Simulation summary

formula & space group & functional & bulk modulus B_0 [GPa] \\
\hline
TlClO3 & R3m, #160 & r²SCAN & 24 \\
C24H32FeN8O4 & P-1 & r²SCAN+rVV10 & 20 \\
KYGeS4 & P2_1, #4 & r²SCAN+rVV10 & 30 \\
Ti2Te2S & P21/m & r²SCAN & 46 \\
Sc3Al4Si2 & P-62m, #189 & r²SCAN & 97 \\
Sr6Mg2In & Fmmm & r²SCAN & 18 \\
Cu3Au3Al2 & Pmmm, #47 & r²SCAN & 152 \\
CaAg4F6 & P1, #1 & r²SCAN & 69 \\
Sc3Ru2Cu & P4/mmm, #123 & r²SCAN & 126 \\
BaCa3Cu & Pm-3m, #221 & r²SCAN & 20 \\
Ti6WRh5 & Cmmm, #65 & r²SCAN & 206 \\
CsI2Br & Pnma & r²SCAN+rVV10 & 12 \\
C12H10Br2N2Zn & P-1, #2 & r²SCAN+rVV10 & 12 \\
CsH2F3 & P212121 & r²SCAN & 11 \\
NbMo2Si6 & C222, #21 & r²SCAN & 207 \\
Zr3Pd3Bi4 & I-43d, #220 & r²SCAN & 110 \\